Calculated properties

At the ωB97M-V//ωB97X-D3(BJ) level, the gas-phase dissociative electron attachment e⁻ + SiHEt → SiEt⁻ + H (remark: not checked against measurements) shows a thermochemical threshold energy at 0 K of 2.50 eV.
According to ωB97M-V//ωB97X-D3(BJ), gaseous BCl2(AsH3) (name: (arsine)dichloroboron) (remark: not checked against measurements) has a vertical ionization energy of 6.44 eV, an adiabatic ionization energy of 5.88 eV, a vertical electron affinity of 0.21 eV, an adiabatic electron affinity of 1.27 eV and an anion vertical detachment energy of 2.20 eV.
According to optB88-vdW//rev-vdW-DF2, the reaction Ti(CH3)2Cp2(g) + 4 SiHCl3(g) + 4 H2(g) → TiSi2(s) + 2 SiCl4(g) + 6 C2H4(g) + 4 HCl(g) (remark: this method missed its lab check, putting depositions too far uphill) has an electronic reaction energy of 4.39 eV, a reaction free energy with each gas at 1 bar (200 °C) of 2.30 eV, a reaction free energy with each gas at 1 bar (300 °C) of 1.78 eV and a reaction free energy with each gas at 1 bar (400 °C) of 1.28 eV.
According to ωB97M-V without VV10//ωB97X-D3(BJ), gaseous AsH2(OH) (name: hydroxyarsine) (remark: not checked against measurements) has a mean static electronic polarizability of 5.65 Å³.
At the RPBE on r2SCAN geometries level, Al on N's site in TiN [Fm-3m] (rich limits set by the pure elements or spontaneous vacancies, ignoring other compounds) (remark: not checked against measurements) shows a solution energy (Ti-rich, Al from bulk Al) of 5.86 eV and a solution energy (N-rich, Al from bulk Al) of 7.63 eV.
At the detailed balance with unit sticking on rev-vdW-DF2 level, WBr3(ads) on Si-terminated WSi2(112), tetragonal phase (remark: this method missed its lab check on binding energies) shows a log10 of the desorption rate constant in s⁻¹ (200 °C) of -40.9, a log10 of the desorption rate constant in s⁻¹ (300 °C) of -30.6 and a log10 of the desorption rate constant in s⁻¹ (400 °C) of -23.4.
At the rev-vdW-DF2//r2SCAN+rVV10 level, structurally rearranged OH-functionalized amorphous Al$_2$O$_3$ that has adsorbed 0.9 HCl molecules per square nanometer (cell area 1.11 nm²) (remark: a rebuilt layer, which a real surface needn't reach; one patch of a glass that a learned potential made) shows a shift of the vacuum level from the unmodified surface (against the potential deep in the slab) of 0.90 eV.
At the RPBE//rev-vdW-DF2 level, the reaction 5 Al(CH3CH(CH2)CH3)3(g) + ScCp2Cl(g) → Al3Sc(s) + AlCp(g) + AlCl(g) + CpH(g) + 15 CH3C(CH2)CH3(g) + 7 H2(g) (remark: this method missed its lab check, putting depositions too far uphill) shows an electronic reaction energy of 10.04 eV, a reaction free energy with each gas at 1 bar (200 °C) of -5.55 eV, a reaction free energy with each gas at 1 bar (300 °C) of -8.34 eV and a reaction free energy with each gas at 1 bar (400 °C) of -11.13 eV.
At the r2SCAN on r2SCAN+rVV10 geometries level, a free-standing (110) film of 8 cation layers cut from polar orthorhombic (Pca21) Hf0.5Zr0.5O2 (polar axis c, Hf and Zr in alternate planes, with 2 × (O replaced by 2 F) on each face per 37 Å² cell) (remark: not checked against measurements) shows a surface energy (mean of both faces, relative to the crystal and free HF and H2O at 0 K) of -0.55 J/m2, an energy relative to the bulk monoclinic (P21/c) phase and free HF and H2O at 0 K of -102.6 meV per cation, an energy of the crystal that it was cut from relative to the bulk monoclinic (P21/c) phase of 55.3 meV per cation, an energy change from the bare film (per O replaced by 2 F, taking up HF and giving off H2O, negative if favorable) of -2.610 eV and a magnitude of the difference between its faces' vacuum levels of 0.00 eV.
At the PBEsol ΔSCF on r2SCAN+rVV10 geometries level, an O atom (in CH2O; bonded to C, and to 2 Ru of the surface) of the adsorbed product of the step OMe* → H2C=O* + H* (earlier: OMe is adsorbed alone) on bare Ru(0001) (coverage 0.99 per nm²) (remark: not checked against measurements; the product may have lower forms) shows a core-level O 1s binding-energy shift (relative to O bonded to H and C in gaseous MeOH, after adding the adsorbate-free surface's work function) of -3.12 eV.
According to DD-PBE0, oxygen vacancy in amorphous InGaZnO$_4$ (cooling rate 270 K/ps) (model 2 (168 atoms/cell)) (remark: a learned potential made the glass; not checked against measurements; corrected for the glass's own relaxation) has a transition level below conduction band (+2/0, between each charge's most stable site) of 0.18 eV.
At the B2GP-PLYP-D3(BJ)//ωB97X-D3(BJ) level, gaseous MoO2HCl (name: chlorohydridodioxomolybdenum) (remark: not checked against measurements; spin-contaminated) shows a vertical ionization energy of 12.54 eV.
At the B2GP-PLYP-D3(BJ)//ωB97X-D3(BJ) level, gaseous C6F5 (name: pentafluorophenyl radical) (remark: a ground state's spin is unsure) shows an adiabatic ionization energy of 9.69 eV.
According to ωB97M-V/SMD//B3LYP-D4 with no outer waters, the monocation [Ru(OH)(H$_2$O)$_5$]⁺ in water solution (octahedral, spin multiplicity 1) has a Wiberg bond order from Ru to hydroxide of 0.46, a lowest Wiberg bond order from Ru to water of 0.22 and a highest Wiberg bond order from Ru to water of 0.28.
According to B2GP-PLYP-D3(BJ)//ωB97X-D3(BJ), the gas-phase dissociation ScCl3(NHMe2) → ScCl3 + HNMe2 (remark: not checked against measurements) has a bond dissociation energy at 0 K of 1.91 eV.
At the HSE06 level, Sn_S in free-standing monolayer 2H-WS$_2$ shows a most stable charge with Fermi level in mid gap of 0.00 e, a highest stable charge of 1 e and a lowest stable charge of -1 e.
At the HSE06 ΔSCF on r2SCAN+rVV10 geometries level, a C atom (bonded to 2 H, N and C; one of 4 alike) of intact adsorbed Zr(NEtMe)4 on bare MgO(100) (coverage 0.71 per nm²) (remark: its lab check passed, but had no case like this) shows a core-level C 1s binding energy (from the vacuum level of the adsorbate-free surface, calibrated to one measured line) of 290.13 eV.
According to rev-vdW-DF2//r2SCAN+rVV10, MeSO3H adsorbed on amorphous Si2N2O with 1.7 NH2, 3.4 OH and 3.4 NH per nm² (coverage 0.85 per nm², reacted: split into CH3SO3 (unbound) and H (on N), 1 O-H bond opened) (remark: not checked against measurements; one small patch, and a learned potential made the glass; the surface is metastable, as it has a lower form; other products may be lower) has a reactive adsorption energy from the gas (negative if exothermic) of -1.40 eV.
At the CCSD(T)//PBE0-D3(BJ) level, the gas-phase reaction Rh(allyl)(CO)2 + NH3 → Rh(NH2)(CO)2 + propene (remark: not checked against measurements; the saddle lies below the separated products; the barrier from the reactants' complex may be much higher) shows an activation enthalpy at 298 K (one step, from separated reactants) of 82.7 kJ/mol.
At the PBE0-D3(BJ) level, gaseous WF5(NMe2) shows a shortest W-F distance (centre to ligand) of 1.852 Å, a longest W-F distance (centre to ligand) of 1.872 Å, a W-N distance (centre to ligand) of 1.920 Å, an intrinsic atomic orbital charge on the central W of 2.32 e and a Bader charge on the central W of 3.38 e.
According to r2SCAN+rVV10, the reaction Si-CH3 + NH3 → Si-NH2 + CH4 of one molecule with one Si-CH3 bond in a-SiCN:H with 39 at.% H (modeled as Si$_{36}$N$_{22}$C$_{28}$H$_{54}$) (at one 1.85 Å Si–C linkage selected for a low-energy final state, target Si bonded to 2 N and 2 C, leaving C to 3 H and 1 Si, with Si–C–X angles of 108°, 110° and 114°) (remark: the glass is a bond-switching model) has a zero-point correction to the energy of the molecule beside the bond before it reacts (relative to the free gas and the empty glass) of 0.08 eV, a zero-point correction to the transition-state energy (relative to the free gas and the empty glass) of -0.01 eV and a zero-point correction to the reaction energy (from the free gas and the empty glass, with the by-product removed to the gas) of -0.03 eV.
According to PBE0-D3(BJ), the gas-phase reaction Ca(dmp)2 → Ca(dmp) + dmp (dmp: 3-dimethylaminopropyl) (remark: not checked against measurements) has a bond dissociation enthalpy at 298 K of 261.0 kJ/mol and a reaction entropy at 298 K and 1 bar of 204 J/(mol K).
At the a collision-limit estimate on PBE0-D3(BJ) level, the gas-phase reaction B(OSiMe3)3 → B(OSiMe3)2 + OSiMe3 (remark: not checked against measurements) shows a log10 of an upper bound on the high-pressure rate constant in s⁻¹ (200 °C) of -45.3, a log10 of an upper bound on the high-pressure rate constant in s⁻¹ (300 °C) of -33.6 and a log10 of an upper bound on the high-pressure rate constant in s⁻¹ (400 °C) of -25.3.
At the r2SCAN+rVV10//rev-vdW-DF2 level, the reaction CH2* → CH* + H* on Al-terminated Al3Ta(110) (remark: the same calculation in rev-vdW-DF2 missed its lab check) shows an activation barrier from the adsorbed reactant of 0.93 eV.